| formula | symmetry | theory | enthalpy of formation [eV/atom] |
|---|---|---|---|
| orthorhombic GaAlS₂Se | Cmc2₁ | r²SCAN+D3(BJ) | -0.92 |